Simulation summary

tungsten trioxide (P4/nmm) by DFT (r2SCAN) → C44 62.08 GPa, Voigt-Reuss-Hill Poisson ratio ν_VRH 0.262, polycrystalline longitudinal elastic wave velocity vl 6.714 km/s, vt (polycrystal) 3.813 km/s, θD from the mean sound velocity 523.5 K; vs expt.: WO3 (phase not stated): Debye temperature 380 K (1 to 55 K, calorimetric, heat capacity)
dicalcium cuprate (Immm), S substituting for O (next to 2 Cu), 1 in 15 by MS1 → density of electronic states g(E) within roughly 0.4 eV on either side of the Fermi level 0.128 states/eV per atom
δ-Pd2Al3 (P-3m1), As substituting for Al (11-fold site), 1 in 27 by DFT (r2SCAN) → density of electronic states g(E) within roughly 0.4 eV on either side of the Fermi level 0.230 states/eV per atom
Y3PdZn3Ge2 (P31m), neutral Y vacancy, 54-atom cell by DFT (PBEsol) → density of electronic states g(E) within roughly 0.4 eV on either side of the Fermi level 0.433 states/eV per atom
Mg2Zn4SeTe5 (P3m1), neutral Zn-on-Te antisite (site 5 of 5), 36-atom cell by r2SCAN+D3(BJ)-ATM → max. atomic spin moment ms 0.218 μ_B
InPtMg, film with its surfaces parallel to the (100) planes, about 14 Å thick, with Sn for the outermost In by hybrid DFT (HSE06) → density of electronic states g(E) within roughly 0.2 eV on either side of the Fermi level 0.334 states/eV per atom
Bi₂CuCs₅ (R3̄m), (112̄0) face, 9.7 Å film by HISS+SOC (remark: doubtful) → ionization potential (IP) 2.00 eV
Ni₄Pt₄Co (I4/mmm) by DFT (r2SCAN) → density of electronic states g(E) within roughly 0.4 eV on either side of the Fermi level 1.015 states/eV per atom, spin polarization around the Fermi energy -57.73 %, max. atomic spin moment ms 2.149 μ_B
Mg6RhIn2 (P31m), neutral Rh-on-In antisite, 54-atom cell by DFT (r2SCAN) → average displacement of first-nearest-neighbor atoms away from the defect site -0.177 angstrom, maximum atomic displacement in the host lattice 0.273 angstrom
PtPd6Cu (Fm-3m), neutral Cu vacancy, 32-atom cell, from the pure elements by DFT (PBEsol) (remark: doubtful) → E_f 1.35 eV
manganese selenide (P6₃mc), (101̄0) face, 10.8 Å film by PET-OMat-S+D3(BJ) (machine-learned potential) (remark: not the ground state) → E_surf 0.56 J m-2
half-Heusler MnNiSb, (110) face, 6.2 Å film by DFT (PBEsol) → mean NN distance 2.470 angstrom, film thickness (nucleus to nucleus) 4.335 angstrom, minimum interatomic distance 2.389 angstrom
WMo2VS8 (P-6m2), neutral S vacancy (site 4 of 4), 36-atom cell by r2SCAN+D3(BJ) → average displacement of first-nearest-neighbor atoms away from the defect site 0.353 angstrom, maximum atomic displacement in the host lattice 1.431 angstrom
Ga₂Cu₃Pd₃ (Pmmm), neutral antisite Pd on the Ga sublattice, 32-atom cell by DFT (PBEsol) → density of electronic states g(E) within roughly 0.4 eV on either side of the Fermi level 0.277 states/eV per atom
Zn₅YMg₇ (Cm), neutral Mg vacancy (next to 6 Mg, 2 Y and 4 Zn), 26-atom cell by hybrid DFT (HSE06) → density of electronic states g(E) within roughly 0.4 eV on either side of the Fermi level 0.331 states/eV per atom
TiNi3Si4 (Pm), neutral Ti vacancy, 32-atom cell, from the pure elements by hybrid DFT (HSE06) (remark: doubtful: it includes the strain energy of another functional's geometry) → E_f 2.31 eV